DFT results

CN (Pnnm, No. 58), ε_[010] = -1%, uniaxial; GGA-PBEsol; lowest ω_opt(Γ) (< 0 if imaginary) 285.3 cm^-1
RbAgPtF6 (P312); r2SCAN+D3(BJ)-ATM; ⟨ε∞⟩ 2.281; directionally averaged long-wavelength refractive index 1.510; optical birefringence (extraordinary minus ordinary) -0.125
YLaO₃ (P2/m, No. 10); GAM; heat of formation -3.04 eV/atom
CsNdS2 (P63/mmc), +1.5% biaxial strain in the (0001) plane; CHGNet 0.3.0 (machine-learned potential); V/N 32.3 Å^3/atom
La₂CaSiN (P4/mmm, No. 123); r2SCAN meta-GGA; ρ 4.953 g cm⁻³; average distance from each atom to its closest neighbor 2.656 Å; cell length a 5.017 Å; c lattice constant 4.795 Å; mean Si-site bond distance (CN = 12) 3.496 Å
BaCo2F6 (P-31m), +2.4% uniaxial strain along [11-20]; LDA+SOC; magnetization M 0.67 μB per atom
ZnRbAs (P6₃/mmc, No. 194); PET-OMat-S (machine-learned potential); heat of formation -0.44 eV/atom
ZrTiTe4 (P2/m), -3% uniaxial strain along [001]; r2SCAN+D3(BJ); lowest ω_opt(Γ) (< 0 if imaginary) 80.44 cm^-1
Y₃LaO₆ (Cm, No. 8); MACE-MPA-0+D3(BJ) (machine-learned potential); mixing energy relative to Y₂O₃ and La₂O₃ in the C2/m structure 17.46 meV atom⁻¹
4Hb-TaS2 (P63/mmc); r2SCAN+D3(BJ); ρ 7.073 g cm⁻³; average distance from each atom to its closest neighbor 2.464 Å; cell length a 3.341 Å; c lattice constant 23.81 Å; mean Ta-site bond distance (CN = 6) 2.464 Å; vs experiment: a = 3.332, c = 23.62 Å (4Hb); TaS2 (hexagonal): density = 6.86 g/cm³ (298 K)
Sc₂MgSe₄ (I-42m, No. 121), cell parameters taken from MgAl₂Se₄; DFT-LDA (remark: without LO-TO splitting); highest-frequency Γ mode without LO–TO splitting 347 cm^-1
SbInTe₂ (R-3m, No. 166); GGA-PBEsol (remark: without LO-TO splitting); highest-frequency Γ mode without LO–TO splitting 125 cm^-1
Hg₂SrGe₂ (I4/mmm, No. 139); r2SCAN meta-GGA; V/N 24.7 Å^3/atom
B₃N₂P (Imm2, No. 44); BLYP; heat of formation -0.65 eV/atom
W4Rh (I4/mmm); DFT-LDA; DOS near EF (about ±0.2 eV) 1.291 states/eV per atom
Ru3CoNi2 (Pmmm); GGA-PBEsol; ρ 11.16 g cm⁻³; average distance from each atom to its closest neighbor 2.554 Å; cell length a 2.567 Å; b 3.611 Å; c lattice constant 7.694 Å; mean Ru-site bond distance (CN = 12) 2.562 Å
PbLaSbO₆ (P312, No. 149), at 10 gigapascals; r2SCAN meta-GGA; cell length a 5.407 Å; c lattice constant 4.936 Å; ρ 7.492 g cm⁻³; average distance from each atom to its closest neighbor 2.038 Å; minimum first-shell coordination distance d_min of Pb 2.139 Å; longest Pb–X distance (X = first-shell neighbor) 2.139 Å
Ta3TiVN5 (P3m1); GGA-PBEsol; heat of formation -1.37 eV/atom
Mo₂WZr (Fm-3m, No. 225); HSE06 hybrid DFT; DOS near EF (about ±0.2 eV) 0.714 states/eV per atom; Fermi velocity averaged over the Fermi surface 6.646 10⁵ m/s
CoAgTe4 (P2/m); HSE06 hybrid DFT; V/N 25.8 Å^3/atom
ordered Ga₀.₇₅Al₀.₂₅N (Amm2, No. 38), ε_[001] = -1.5%, uniaxial; GFN1-xTB (tight binding); V/N 12.7 Å^3/atom
Sc2Se3 (Pnma), +3% biaxial strain in the (001) plane; r2SCAN meta-GGA (remark: without LO-TO splitting); highest-frequency Γ mode without LO–TO splitting 271 cm^-1
SnAu₂Cd (Pm, No. 6); SevenNet-l3i5 (machine-learned potential) (remark: doubtful: it relaxed to a cell whose proportions differ from the given one's by over 8%; without LO-TO splitting); highest-frequency Γ mode without LO–TO splitting 131 cm^-1
ordered Zn₀.₅Hg₀.₅Te (P3m1, No. 156); B1WC; theoretical minimum direct band gap 0.926 eV
Co₉TiTa₂ (P-3m1, No. 164), (0001) plane strained biaxially by -1.5%; WC; DOS near EF (about ±0.4 eV) 1.151 states/eV per atom
ZnYPO (P4/nmm, No. 129); r2SCAN meta-GGA; V/N 16.3 Å^3/atom
CoB (P6₃/mmc, No. 194); r2SCAN meta-GGA; DOS near EF (about ±0.2 eV) 0.182 states/eV per atom; Fermi velocity averaged over the Fermi surface 5.517 10⁵ m/s; Drude plasma energy ħω_p averaged over directions 4.325 eV; in-plane Drude plasma frequency 4.044 eV; c-axis Drude plasma frequency 4.838 eV; orientation-averaged ρλ product 14.98 10⁻¹⁶ Ω m²
Ti5Al2 (C2/m), at 12 GPa; EAM (force field) (remark: doubtful: it relaxed to a cell whose proportions differ from the given one's by over 8%; without LO-TO splitting); highest-frequency Γ mode without LO–TO splitting 439 cm^-1
BiSnInAu₃ (R3, No. 146), +1.8% [11-20]/[1-100] shear strain; TM; DOS near EF (about ±0.2 eV) 0.425 states/eV per atom
CdIn2SiAs4 (I-42m); r2SCAN+rVV10; heat of formation -0.27 eV/atom
ordered Hg₀.₂Zn₀.₈Te (I-4m2, No. 119), +3.6% [100]/[001] shear strain; HSE06 hybrid DFT; theoretical minimum direct band gap 1.475 eV; E_strained − E_unstrained 3.608 meV atom⁻¹; shear stress τ 1.062 GPa
K2CdGeS4 (I-4); rMS-RPBEl; direction-averaged hole mass mh (harmonic mean) 1.349 m_e